Q: What does r2SCAN give for PdPt₅Ag₂ (Immm)?
A: The longest Ag bond length in the first coordination shell is 2.820 Å.

Task: estimate the r2SCAN result for CuAgGa₂Br₈ (C2) (at 4.5 GPa).
Answer: longest Ag bond length in the first coordination shell 2.602 Å and ΔV/V -19.86 %

Task: estimate the HSE06 result for CuAgZnSiSTe3 (P1).
Answer: longest Ag bond length in the first coordination shell 2.771 Å

Task: estimate the r2SCAN result for ScPdAg (Cmcm).
Answer: longest Ag bond length in the first coordination shell 3.502 Å

Q: What does r2SCAN give for ε-Ag₃Sn (-1% biaxial strain in the (001) plane)?
A: The longest Ag bond length in the first coordination shell is 3.075 Å and the strain perpendicular to the (001) plane is 1.216 %.

Q: What does r2SCAN give for Ag2PbO2 (C2/c) (-1.2% biaxial strain in the (010) plane)?
A: The longest Ag bond length in the first coordination shell is 2.096 Å and the strain perpendicular to the (010) plane is 1.839 %.

Q: What does HSE06 give for AgTlSe (Pnma) (-2.4% biaxial strain in the (010) plane)?
A: The longest Ag bond length in the first coordination shell is 2.905 Å and the strain perpendicular to the (010) plane is 2.731 %.

Q: What does r2SCAN give for BaCaIrAgN (Imma)?
A: The longest Ag bond length in the first coordination shell is 3.314 Å.

Q: What does r2SCAN give for Au4AgSn3 (Pmm2) (+1% uniaxial strain along [001])?
A: The longest Ag bond length in the first coordination shell is 2.838 Å and the average strain perpendicular to the loading direction is -0.427 %.

Task: estimate the HSE06 result for Ag₂O₃ (Fdd2) (-3% biaxial strain in the (100) plane).
Answer: longest Ag bond length in the first coordination shell 2.039 Å and strain perpendicular to the (100) plane 1.935 %